First-principles data

| formula | symmetry | system | theory | remark | frequency of the lowest Γ-point optical mode (negative values denote imaginary frequencies) [cm^-1] |
|---|---|---|---|---|---|
| Pt₅Mo₃ | Pbam | - | SevenNet-0 (machine-learned potential) | - | 13.86 |
| C₆H₆Br₂N₂O | P1̄ | - | rVV10 | - | 39.05 |
| Pb₃SeO₆ | R3̄ | - | PBEsol | - | 75.14 |
| AgSr₂LiP₂ | P6̄m2 | - | AM05 | - | 94.11 |
| SnIn₂MgN₄ | Pmm2 | - | PET-MAD-S 1.6 (machine-learned potential) | - | 67.80 |
| AlHgZr₂ | I4/mmm | - | PET-OMat-S (machine-learned potential) | - | 105.4 |
| In₄SiC₄ | P6₃mc | - | PBEsol | - | 34.18 |
| V6C3O | R3 | - | PET-OMAD-S (machine-learned potential) | - | 184.9 |
| Ta₂CoGe₂ | C2/m | - | MACE-MPA-0 (machine-learned potential) | - | 66.32 |
| YAgS₂O₈ | C2/m | - | MACE-MPA-0 (machine-learned potential) | doubtful: it relaxed to a cell whose proportions differ from the given one's by over 8% | 30.44 |
| Ti₇Cu₄Co | Cmm2 | - | MACE-MPA-0 (machine-learned potential) | - | 23.87 |
| Ce₂AsCl₂I | P4mm | - | PET-OMat-S (machine-learned potential) | - | 36.50 |
| Hg₂Mg₃STe₄ | R3m | - | PBEsol | - | 15.73 |
| FeNb₃ | P4/mmm | - | MACE-MPA-0 (machine-learned potential) | - | 145.9 |
| C₆H₉FO₄ | P2₁2₁2₁ | 6 GPa | rVV10 | - | 52.16 |
| CuW₂Ti | P4mm | - | EAM (force field) | doubtful: it relaxed to a cell whose proportions differ from the given one's by over 8% | 130.1 |